Calculated properties

r²SCAN+D3(BJ) run on Mg3ICl5 (space group #157), 2D sheet, 1L finished: ionization potential (IP) = 7.52 eV
r²SCAN+rVV10 run on calcite-type gallium orthoborate (space group #167), silicon at the boron position (SiB), 1-in-8 replacement finished: calculated max. energy gap near EF = 4.135 eV, calculated energy of the lowest unoccupied state relative to the highest occupied state = 0.000 eV
MACE-MPA-0 (machine-learned potential) run on LaY2TaO7 (space group #63) finished: enthalpy of formation = -3.57 eV per atom
DFT-PBEsol run on Pd2GeSi(100) slab (space group #4), 14.8 Å slab finished: calculated band gap = 0.00 eV
DFT-r2SCAN run on AlTaO4 (space group Cmc21) finished: enthalpy of formation = -2.95 eV per atom
DFT (LDA) run on RbKSn2O3 (space group R-3m) finished: direction-averaged hole mass mh (harmonic mean) = 0.145 m_0, Hill-averaged shear modulus GH = 22.43 GPa, Young's modulus (Voigt–Reuss–Hill average) = 55.90 GPa, stiffness matrix element C11 = 97.46 GPa, stiffness matrix element C12 = 26.32 GPa, stiffness matrix element C13 = 6.75 GPa
DFT-PBE run on RbLuSe2(11-20) slab (space group #166), 4.2 Å slab finished: electron affinity = 2.54 eV
DFT (LDA) run on MoSeTe (space group Cm), sheet, 1 layer finished: electron affinity = 3.92 eV
DFT (LDA) run on scandium orthoaluminate (space group #155), germanium at the aluminum position (GeAl), 1-in-8 replacement finished: total magnetization of the cell = 0.988 μB, highest spin moment of any atom = 0.483 μB
SevenNet-0 (machine-learned potential) run on Ca2Ir3O8 (space group #166) finished: stiffness matrix element C44 = 20.49 GPa
DFT-PBEsol run on ScTaO4 (space group C2/m) finished: V/N = 13.6 Å^3/atom
DFT-PBE run on FeNi3B2 (space group Fmm2) finished: DOS within ~0.2 eV of EF = 0.806 states/eV per atom, degree of spin polarisation around EF = -28.98 %, highest spin moment of any atom = 1.882 μB
vdW-DF-cx run on CaZn2Sb2 (space group P-3m1), S substituting for Sb, 1 in 12 finished: DOS within ~0.4 eV of EF = 0.171 states/eV per atom
HSE06@PBE run on 2H-tungsten(IV) telluride (space group #194), 2D sheet, number of layers: 3 finished: calculated lowest direct band-gap energy E_dir = 1.577 eV
DFT-PBEsol run on WMo3Se8 (space group #187) finished: calculated max. energy gap near EF = 0.819 eV, calculated energy of the lowest unoccupied state relative to the highest occupied state = 0.819 eV
PBE+rVV10L run on HfO2 (space group P42/nmc), (100) surface, 5.4 Å film finished: electron affinity = 2.33 eV [measured: HfO2 (phase not stated): electron affinity 2.7 eV]